Computed values

[optB88-vdW//r²SCAN+rVV10] amorphous SiO2 with 4.1 OH per nm², HfCl4 adsorbed on a full inhibitor layer of bis(dimethylamino)dimethylsilane (bound by SiMe2(NMe2)2 + H* → SiC4H12N* + C2H7N; 2.1 per nm²), less one molecule per cell,, 1.45 nm² cell (remark: not checked against measurements; one patch of a glass that a learned potential made; the reference layer relaxed to a lower form; the slab has a lower form): energy of molecular adsorption, with negative values meaning bound = -1.07 eV